{"compound": "Sc2NTe", "space_group": "R-3m", "method": "r2SCAN", "compression modulus [GPa]": 115}
{"compound": "CuAuIn2Te4", "space_group": "I-42m", "method": "r²SCAN+rVV10", "compression modulus [GPa]": 52}